Calculated properties

1. rhombohedral YGaSe$_2$ (yttrium gallium selenide) (space group R3m): r²SCAN atomic volume 26.3 A^3/atom
2. tetragonal Sr$_4$RuFe$_3$O$_{12}$ (strontium ruthenium iron oxide) (space group P4/mmm), neutral Ru$_{\mathrm{Fe}}$ (site 1 of 3), supercell size: 40 atoms: PBEsol (remark: doubtful: the cell isn't fully relaxed) density of states within about 0.4 eV of the Fermi energy 0.496 states/eV per atom, spin polarization around the Fermi energy 24.57 %, cell spin magnetic moment 19.78 Bohr magnetons, largest local spin magnetic moment μ$_{spin}$ 3.105 Bohr magnetons
3. trigonal TiNb$_7$Al$_4$C$_4$ (titanium niobium aluminum carbide) (space group P3m1), Ge$_{\mathrm{C}}$ (site 2 of 4), 6.25% Ge doping: HISS density of states within about 0.4 eV of the Fermi energy 0.275 states/eV per atom
4. trigonal NiTeS (space group P3m1), two-dimensional structure, 2 layers thick: r2SCAN+D3(BJ) average nearest-neighbor distance 2.382 Å, thickness d from the bottommost to the topmost atom 7.421 Å, average interlayer spacing 4.923 Å
5. Cd2Zn2S3Se (space group Cm): r2SCAN+D4 (remark: doubtful: it includes the strain energy of another functional's geometry) heat of formation -0.87 eV atom⁻¹
6. orthorhombic CoPd$_2$ intermetallic (space group Immm): PET-OMat-S (machine-learned potential) bulk elastic modulus 158 GPa
7. monoclinic Si$_2$CN$_4$ (space group Pc), Cr$_{\mathrm{Si}}$, sublattice concentration 1/8: r²SCAN (remark: doubtful: two programs disagree under PBEsol) largest local spin magnetic moment μ$_{spin}$ 1.904 Bohr magnetons
8. trigonal Hf$_2$Zr$_2$NbS$_{10}$ (hafnium zirconium niobium sulfide) (space group P$\bar{3}$m1), neutral S$_{\mathrm{Zr}}$, 45-site supercell, all Δμ = 0 relative to the elemental phases: optB88-vdW (remark: doubtful: it includes the strain energy of another functional's geometry) energy of formation 6.36 eV
9. rhombohedral SrNi$_2$V$_2$O$_8$ (strontium nickel vanadium oxide) (space group R$\bar{3}$): r2SCAN+rVV10 largest local spin magnetic moment μ$_{spin}$ 1.617 Bohr magnetons
10. tetragonal Hf$_2$Ti$_2$BiSb (hafnium titanium bismuth antimonide) (space group I4mm): r²SCAN density of states within about 0.2 eV of the Fermi energy 0.588 states/eV per atom
11. CaPdCuZn (space group R3m), (11-20) surface, 6.4 Å film: r2SCAN+D3(BJ) (remark: doubtful) density of states within about 0.2 eV of the Fermi energy 0.346 states/eV per atom
12. RbCuCl3 (space group I4/mmm), (100) surface, 13.6 Å film: PBEsol calculated lowest direct band-gap energy E$_{dir}$ 0.191 eV
13. Bi5Se8 (space group F-43m): OFR2 density of states within about 0.4 eV of the Fermi energy 0.397 states/eV per atom
14. monoclinic KH$_3$Cu$_2$P$_2$O$_8$F$_2$ (space group C2/m), neutral V$_{\mathrm{O}}$ (site 1 of 3), supercell size: 36 atoms: r2SCAN+D3(BJ) cell spin magnetic moment 2 Bohr magnetons, largest local spin magnetic moment μ$_{spin}$ 0.736 Bohr magnetons
15. orthorhombic Y$_2$Ge$_5$ (yttrium germanide) (space group Pmmn): HSE06 calculated band gap 0.00 eV
16. Mg4AuO5 (space group I4/m): r²SCAN lattice parameter along the a axis 6.951 Å, length of lattice vector c 4.217 Å, mass density 6.098 g cm⁻³, average nearest-neighbor distance 2.058 Å, average distance from Au to its 6 nearest neighbors 2.307 Å